First-principles data

Formula, Symmetry, Case, Theory, Remark, Result
AgV, "P4/nmm, #129", P = 16 GPa, PBEsol+DMFT, -, largest lasting magnetic moment of any d shell in the paramagnetic regime 0.449 Bohr magnetons; max. instantaneous d moment 1.966 Bohr magnetons; m*/m_band 1.412
Al4GaN5, "I4/m, #87", P = 4 GPa, PBEsol, -, calculated lowest direct bandgap 3.838 eV
As2O6Ra, "P-31m, #162", -, PBEsol, -, electron effective mass m* 0.40 mₑ
Ag2Br3IK6, "C2, #5", -, PET-MAD-S 1.6 (machine-learned potential), -, mean atomic volume 39.1 Å³/atom
ScInTe2, P63/mmc, -, SCAN, doubtful: it includes the strain energy of another functional's geometry, formation enthalpy -0.93 eV per atom
O6PPbPt, "P312, #149", -, MACE-MPA-0 (machine-learned potential), without LO-TO splitting, highest Γ-point phonon frequency 652 cm-1
SSeTe2Ti2, "P3m1, #156", -, LDA (VWN), -, density of states within about 0.2 eV of the Fermi energy 0.462 states/eV per atom
Ba2O5Sc2, "P4/mmm, #123", -, r2SCAN, -, mean atomic volume 15.8 Å³/atom
AgAsIn2Se2, "I-4m2, #119", -, PET-OMAD-S (machine-learned potential), -, min. optical phonon freq. at Γ (imag. as negative) 37.30 cm-1
GeNiPd, "P4/nmm, #129", "under uniaxial strain of +1% in the [001] direction, other dimensions fixed", rMS-RPBEl, -, calculated electronic band gap 0.00 eV
NaZrAsO5, C2/c, -, PBEsol, -, formation enthalpy -2.29 eV per atom
SrPt2B2C, I4/mmm, -, PBEsol, -, formation enthalpy -0.51 eV per atom
LiHf4InC2, P-6m2, -, SevenNet-0 (machine-learned potential), -, Hill shear modulus 35.41 GPa; modulus of elasticity (Hill average) 94.51 GPa; C11 181.3 GPa; C12 67.62 GPa; C13 62.51 GPa; C33 124.6 GPa
AcAgOS, "P4/nmm, #129", -, CAM-B3LYP, -, mean atomic volume 20.7 Å³/atom
LaHI2, P63/mmc, -, LDA, -, mean atomic volume 27.8 Å³/atom
CdCl6SbTl, "P312, #149", -, LDA, -, directionally averaged hole effective mass (harmonic mean) 2.221 mₑ
Sc2SSe2, Immm, -, MS0, -, formation enthalpy -1.92 eV per atom
Al3AsInNP2, "Pm, #6", -, LDA, -, ΔE_mix vs. Pm Al4NP2As and Pm In4NP2As 23.48 meV/atom
CaIrRh3Y, "R3m, #160", -, r2SCAN, -, mean atomic volume 17.6 Å³/atom
thortveitite-type O7Si2Y2, -, -, r2SCAN, without LO-TO splitting, highest Γ-point phonon frequency 1082 cm-1
MgRu2Ta, "P4/mmm, #123", -, r2SCAN, without LO-TO splitting, highest Γ-point phonon frequency 328 cm-1
Mg3NiSc4, "Im-3m, #229", -, BEEF-vdW, -, density of states within about 0.4 eV of the Fermi energy 0.959 states/eV per atom; Hill shear modulus 32.17 GPa; modulus of elasticity (Hill average) 81.24 GPa; highest Gamma-point phonon wavenumber of the calculated cell 292.6 cm-1; VRH Poisson's ratio 0.263; longitudinal wave velocity of the polycrystalline aggregate 5.708 km/s
Cs2MgCdAs2, P-4m2, -, PBEsol+D3(BJ), -, formation enthalpy -0.71 eV per atom
PdZr2, "I4/mcm, #140", -, PBEsol, -, C33 211.9 GPa; C44 18.64 GPa; VRH Poisson's ratio 0.435; longitudinal wave velocity of the polycrystalline aggregate 4.415 km/s; transverse acoustic velocity vT in polycrystalline form 1.492 km/s; Debye temperature from elastic constants 187.6 K
Co2N, "Pnnm, #58", "[010], [100] shear strain component = +5.4%", HSE06, without LO-TO splitting, highest Γ-point phonon frequency 700 cm-1
F6Pb2Sr, "Immm, #71", -, r2SCAN, -, electron effective mass m* 0.76 mₑ
Cl6GeNa2Sr, "R3, #146", using the Ag2SrGeCl6 cell parameters, GW (G₀W₀@HSE06), -, calculated lowest direct bandgap 6.500 eV
Cl6Cu2InTl, "R-3, #148", P = 4 GPa, GW (G₀W₀@HSE06), -, calculated lowest direct bandgap 3.945 eV
Eu2FeH6, "Fm-3m, #225", -, PBEsol+U, -, magnetic moment 1.56 μ_B/atom
Hf2SbTi, "P4/mmm, #123", -, r2SCAN, -, ρ_calc 10.58 g cm⁻³; mean nearest-neighbour distance 3.009 Å; length of lattice vector a 3.654 Å; lattice constant c 6.190 Å; ⟨d⟩ from the Ti site to its 10 NNs 3.025 Å
AgCa6Pt, "Amm2, #38", "under uniaxial strain of +2.25% in the [010] direction, other dimensions fixed", TM, -, density of states within about 0.2 eV of the Fermi energy 0.744 states/eV per atom
Ca3GaO, "Pm-3m, #221", -, r2SCAN+D4, -, density of states within about 0.4 eV of the Fermi energy 0.530 states/eV per atom